[r2SCAN+rVV10] (Mg, Ta) co-doped layered hexagonal AlN with 16.7% Mg and 8.33% Ta on the cation sites, layers held flat, on a wurtzite-phase (0001) template at -2% epitaxial strain, single quasirandom Al36Mg8Ta4N48 supercell: crystal volume per cation-sublattice site = 19.13 Å³, c/a axial ratio = 1.460, half the trace of the in-plane stress tensor (tensile positive) = -44.5 GPa
[r2SCAN+rVV10] wurtzite Al0.83Sc0.17N alloyed with Y at 16.7% of the cation sites, stress-free, single Al32Sc8Y8N48 special quasirandom structure, collective polarization reversal through the hexagonal-BN-like intermediate: V/N_cation at the transition state = 23.08 Å³, transition-state c/a ratio = 1.274, calculated band-gap energy (at the transition state) = 1.9 eV
[r2SCAN+rVV10] polar o-ZrO2 with 6.25% of the cations replaced by Ce, (111) epitaxial film, biaxial strain of +2%, alloy modelled by one Zr30Ce2O64 SQS, spatially uniform switching via a tetragonal structure (remark: the tetragonal structure is distorted): V/N_cation at the transition state = 35.01 Å³, calculated band-gap energy (at the transition state) = 2.5 eV
[r2SCAN+rVV10] h-BN-like Al0.67Sc0.33N with 16.7% B substitution on the cation sublattice, layers constrained to be planar, on a wurtzite-phase (0001) template at +2% epitaxial strain, single quasirandom Al24Sc16B8N48 supercell: crystal volume per cation-sublattice site = 21.59 Å³, c/a axial ratio = 1.410, half the trace of the in-plane stress tensor (tensile positive) = -5.4 GPa
[r2SCAN+rVV10] tetragonal polymorph of Hf0.5Zr0.5O2 (P42/nmc) with tin replacing 12.5% of the host cations, fully relaxed Hf14Zr14Sn4O64 supercell, one special quasi-random structure: crystal volume per cation-sublattice site = 33.71 Å³
[r2SCAN+rVV10] Zn-Nb co-doped wurtzite GaN with 8.33% Zn and 4.17% Nb on the cation sites, fully relaxed Ga42Zn4Nb2N48 supercell, one special quasi-random structure: crystal volume per cation-sublattice site = 22.95 Å³, c/a axial ratio = 1.625, mean u parameter = 0.3771
[r2SCAN+rVV10] polar orthorhombic (Pca21) ZrO2 with Ga on 6.25% of the cation sites and compensating vacancies on 1.56% of the O sites, (001) film at 0% biaxial strain, one quasi-random Zr30Ga2O63 cell: crystal volume per cation-sublattice site = 33.73 Å³, mean anion polar displacement (fluorite reference) = 0.238 Å, half the trace of the in-plane stress tensor (tensile positive) = 0.0 GPa
[r2SCAN+rVV10] Pca2₁ ZrO2 with 3.12% Ca on cation sites, compensated by vacancies on 1.56% of O sites, (001) film, 0% biaxial strain, one Zr31CaO63 SQS, lowest-barrier unconstrained switching path found, 32 f.u.: V/N_cation at the transition state = 34.07 Å³, calculated band-gap energy (at the transition state) = 4.4 eV
[r2SCAN+rVV10] sphalerite-structure GaN:(Zn,Hf) with 25 at.% Zn and 25 at.% Hf relative to all cations, fully relaxed Ga24Zn12Hf12N48 supercell, one special quasi-random structure: crystal volume per cation-sublattice site = 24.69 Å³
[r2SCAN+rVV10] wurtzite AlN alloyed with Ga at 83.3% of the cation sites, stress-free, single Ga40Al8N48 special quasirandom structure, collective polarization reversal through the hexagonal-BN-like intermediate: V/N_cation at the transition state = 21.74 Å³, transition-state c/a ratio = 1.400, calculated band-gap energy (at the transition state) = 2.2 eV
[r2SCAN+rVV10] wurtzite Al0.83Sc0.17N alloyed with In at 16.7% of the cation sites, zero pressure, single Al32Sc8In8N48 SQS realization, lowest switching path found with all atoms free to move independently, 48 f.u.: V/N_cation at the transition state = 23.76 Å³, transition-state c/a ratio = 1.576, calculated band-gap energy (at the transition state) = 2.8 eV
[r2SCAN+rVV10] P42/nmc tetragonal Hf0.5Zr0.5O2, Sc on 12.5% of cation sites, compensating O vacancies on 3.12% of O sites, fully relaxed Hf14Zr14Sc4O62 supercell, one special quasi-random structure: crystal volume per cation-sublattice site = 32.87 Å³